First-principles data

With TASK, we obtain for interstitial H near the interface of SiO2 on 4H-SiC(1-100) (1.8 Å into the 4H-SiC from interface 2, bonded to 1 Si at charge +1, bonded to 1 Si at charge -1) (remark: one site in one model; shallow levels aren't counted; includes a wider rearrangement of the stack; involves a charge that breaks a bond of the interface's own; the defect moves or rebonds away from this site) a stable charge state at the VBM of 4H-SiC of 1 e and a stable charge state for E_F at the 4H-SiC conduction band minimum of -1 e.